{"formula": "LaAl4Am3O12", "sg": "C2", "xc": "r²SCAN shifted to the HSE06 gap", "refractive index at long wavelengths": 2.10, "electronic permittivity": 4.41, "refractive index at 589 nm": 2.20, "birefringence at long wavelengths": 0.104, "birefringence at 589 nm": 0.174, "Abbe number": 9.6}
{"formula": "RaAgTeF", "sg": "P4/nmm", "xc": "r²SCAN+rVV10 shifted to the HSE06 gap", "refractive index at long wavelengths": 2.44, "electronic permittivity": 5.95, "refractive index at 589 nm": 2.67, "birefringence at long wavelengths": 0.103, "birefringence at 589 nm": 0.198, "onset of direct absorption at 1 per μm [eV]": 2.26}
{"formula": "Cs2GaCrF6", "sg": "Fm-3m", "xc": "r²SCAN+U shifted to the HSE06 gap", "refractive index at long wavelengths": 1.68, "electronic permittivity": 2.82, "refractive index at 589 nm": 1.71, "Abbe number": 31, "onset of direct absorption at 1 per μm [eV]": 5.09, "calculated onset above band gap [eV]": 0.02}
{"formula": "CdAl4As4S", "sg": "R3m", "xc": "r²SCAN shifted to the HSE06 gap", "refractive index at long wavelengths": 2.74, "electronic permittivity": 7.49, "refractive index at 589 nm": 2.98, "birefringence at long wavelengths": 0.023, "birefringence at 589 nm": 0.037, "onset of direct absorption at 1 per μm [eV]": 2.56}
{"formula": "Li2CaNiF6", "sg": "R3", "xc": "r²SCAN+U shifted to the HSE06 gap", "refractive index at long wavelengths": 1.46, "electronic permittivity": 2.12, "refractive index at 589 nm": 1.47, "birefringence at long wavelengths": 0.006, "birefringence at 589 nm": 0.006, "Abbe number": 90}
{"formula": "double perovskite Y2CoMnO6", "xc": "r²SCAN+U shifted to the HSE06 gap", "refractive index at long wavelengths": 2.33, "electronic permittivity": 5.41, "refractive index at 589 nm": 2.50, "birefringence at long wavelengths": 0.052, "birefringence at 589 nm": 0.070, "Abbe number": 7.8}
{"formula": "LiGeTaO5", "sg": "P21/c", "xc": "r²SCAN shifted to the HSE06 gap", "refractive index at long wavelengths": 1.86, "electronic permittivity": 3.45, "refractive index at 589 nm": 1.89, "birefringence at long wavelengths": 0.080, "birefringence at 589 nm": 0.088, "Abbe number": 37}
{"formula": "CoAl2Cl8", "sg": "C2/c", "xc": "r²SCAN+U+rVV10 shifted to the HSE06 gap", "refractive index at long wavelengths": 1.71, "electronic permittivity": 2.92, "refractive index at 589 nm": 1.73, "birefringence at long wavelengths": 0.028, "birefringence at 589 nm": 0.031, "Abbe number": 44}
{"formula": "KTlCuBr6", "sg": "P1", "xc": "r²SCAN+rVV10 shifted to the HSE06 gap", "refractive index at long wavelengths": 2.00, "electronic permittivity": 3.99, "refractive index at 589 nm": 2.16, "birefringence at long wavelengths": 0.217, "birefringence at 589 nm": 0.352, "onset of direct absorption at 1 per μm [eV]": 2.31}
{"formula": "Rb2NbI5Cl", "sg": "I4mm", "xc": "r²SCAN+rVV10 shifted to the HSE06 gap", "refractive index at long wavelengths": 2.16, "electronic permittivity": 4.67, "refractive index at 589 nm": 2.54, "birefringence at long wavelengths": 0.123, "birefringence at 589 nm": 0.504, "onset of direct absorption at 1 per μm [eV]": 2.01}
{"formula": "CsHgGa2I8", "sg": "P-3", "xc": "r²SCAN+rVV10 shifted to the HSE06 gap", "refractive index at long wavelengths": 2.48, "electronic permittivity": 6.17, "refractive index at 589 nm": 2.68, "birefringence at long wavelengths": 0.566, "birefringence at 589 nm": 0.281, "onset of direct absorption at 1 per μm [eV]": 0.72}
{"formula": "KAg2(SeO3)2", "sg": "P-1", "xc": "r²SCAN shifted to the HSE06 gap", "refractive index at long wavelengths": 2.71, "electronic permittivity": 7.33, "refractive index at 589 nm": 1.80, "birefringence at long wavelengths": 1.572, "birefringence at 589 nm": 1.040, "onset of direct absorption at 1 per μm [eV]": 0.90}
{"formula": "LaTiTaO6", "sg": "Pna21", "xc": "r²SCAN shifted to the HSE06 gap", "refractive index at long wavelengths": 2.18, "electronic permittivity": 4.75, "refractive index at 589 nm": 2.24, "birefringence at long wavelengths": 0.087, "birefringence at 589 nm": 0.104, "Abbe number": 26}
{"formula": "Ba2TiSe5", "sg": "P21/c", "xc": "r²SCAN+rVV10 shifted to the HSE06 gap", "refractive index at long wavelengths": 2.70, "electronic permittivity": 7.29, "refractive index at 589 nm": 3.19, "birefringence at long wavelengths": 0.268, "birefringence at 589 nm": 0.593, "onset of direct absorption at 1 per μm [eV]": 2.33}
{"formula": "KHC3O2", "sg": "P21/c", "xc": "r²SCAN shifted to the HSE06 gap", "refractive index at long wavelengths": 1.83, "electronic permittivity": 3.36, "refractive index at 589 nm": 1.96, "birefringence at long wavelengths": 0.498, "birefringence at 589 nm": 0.644, "Abbe number": 5.8}
{"formula": "SrBrCl", "sg": "P21/m", "xc": "r²SCAN+rVV10 shifted to the HSE06 gap", "refractive index at long wavelengths": 1.72, "electronic permittivity": 2.97, "refractive index at 589 nm": 1.75, "birefringence at long wavelengths": 0.007, "birefringence at 589 nm": 0.008, "Abbe number": 41}